Calculated properties

At the r2SCAN meta-GGA level, orthorhombic ordered InP$_{0.4}$As$_{0.6}$ [Imm2] (under biaxial strain of +0.75% in the (010) plane) shows an a of 4.295 Å, a cell length b of 21.21 Å, a length of lattice vector c of 6.065 Å, a crystallographic density D$_x$ of 5.173 g/cm³, an average nearest-neighbor distance ⟨d$_{NN}$⟩ of 2.598 Å and a minimum first-shell coordination distance d$_{min}$ of In of 2.568 Å.
At the DFT (PBEsol) level, rhombohedral ordered CdSe$_{0.5}$Te$_{0.5}$ [R3m] shows a volume per atom of 31 Å3/atom.